We ran HISS+SOC on A15 Ti3Pd and found that its density of electronic states g(E) within roughly 0.2 eV on either side of the Fermi level is 0.763 states/eV per atom.
When CdHOF (No. 31) is calculated with rMS-RPBEl, the formation energy per atom is -1.33 eV atom⁻¹.
We ran GGA-PBEsol on CaLuS2 (P63/mmc) and found that its formation energy per atom is -2.06 eV atom⁻¹.
When Ga3AlSbP3 (No. 6) (using the Ga3AlSbAs3 cell parameters) is calculated with MACE-MPA-0 (machine-learned potential) (remark: without LO-TO splitting), the highest optical phonon frequency at Γ is 333 cm^-1.
When HfNi5 (No. 65) (using the HfPd5 cell parameters) is calculated with GGA-PBEsol, the net magnetic moment μ is 0.07 μB/atom.
We ran TM on K3ClBr2 (No. 164) and found that its computed min. direct gap is 4.596 eV.
We ran BEEF-vdW on Sr3SnS4 (Pmm2) (at 6 GPa) and found that its computed energy band gap is 0.73 eV.
We ran GGA-PBEsol on AuInTe2 (No. 1) and found that its lowest q = 0 optical phonon frequency ν_opt (minus sign if imaginary) is 18.95 cm^-1.
When Al4PAs3 (No. 25) is calculated with r2SCAN meta-GGA, the formation energy per atom is -0.66 eV atom⁻¹.
When In2PN (No. 156) is calculated with BEEF-vdW, the formation energy per atom is 0.10 eV atom⁻¹.
When BSi2As (No. 122) (+1.5% (001) biaxial strain) is calculated with PET-MAD-S 1.6+D3(BJ) (machine-learned potential), the mean atomic volume is 16.3 Å^3/atom.
When ScAu5 (No. 123) is calculated with MS2, the mean atomic volume is 17.6 Å^3/atom.
When HfPd (No. 129) is calculated with GGA-PBEsol, the density of electronic states g(E) within roughly 0.2 eV on either side of the Fermi level is 0.825 states/eV per atom.
We ran GGA-PBEsol on Cs3NbO2S2 (Imm2) and found that its lowest q = 0 optical phonon frequency ν_opt (minus sign if imaginary) is 41.73 cm^-1, its average electronic part of the relative permittivity is 3.054 and its long-wavelength refractive index n_∞ averaged over polarisation directions is 1.748.
We ran r2SCAN meta-GGA on Ni2AgAl3 (No. 123) and found that its formation energy per atom is -0.46 eV atom⁻¹.
When MgSnTe2 (No. 166) (pressure: 1.5 GPa) is calculated with DFT-LDA, the density of electronic states g(E) within roughly 0.2 eV on either side of the Fermi level is 0.045 states/eV per atom.
When Ba4AuZn (P4/mmm) is calculated with DFT-LDA, the density of electronic states g(E) within roughly 0.2 eV on either side of the Fermi level is 1.146 states/eV per atom.
When AgLiAl2Se4 (No. 82) is calculated with SOGGA (remark: doubtful), the m_h* (harmonic average over directions) is 0.574 m0.
We ran GGA-PBEsol on ZnCd4S4Te (No. 82) and found that its bulk modulus is 59 GPa.
We ran rMS-RPBEl on VPtGe (No. 11) (+3% (100) biaxial strain) and found that its density of electronic states g(E) within roughly 0.2 eV on either side of the Fermi level is 0.565 states/eV per atom.
When Ti3Ru (No. 123) is calculated with GGA-PBEsol, the formation energy per atom is -0.36 eV atom⁻¹.
We ran GGA-PBEsol on Sn2Ge3Se2Te2S (No. 8) and found that its density is 5.929 g cm⁻³, its average nearest-neighbor distance is 2.685 angstrom, its unit-cell edge length a is 12.98 angstrom, its b is 5.888 angstrom, its c-axis length is 9.188 angstrom and its lattice parameter β (conventional cell) is 134.1 °.
When MgHgZnSe3 (Pmm2) is calculated with PET-OMat-S (machine-learned potential), the isotropic shear modulus μ (Hill approximation) is 18.16 GPa, the E_VRH is 48.23 GPa, the ν_VRH is 0.328, the speed of sound (longitudinal, polycrystalline) is 3.624 km s⁻¹, the transverse sound velocity v_t of the polycrystalline aggregate is 1.833 km s⁻¹ and the Debye temperature from elastic wave velocities is 203.9 K.
When CuO (P42/mmc) (+4.5% biaxial strain in the (100) plane) is calculated with PET-MAD-S 1.6 (machine-learned potential), the lowest q = 0 optical phonon frequency ν_opt (minus sign if imaginary) is 167.2 cm^-1.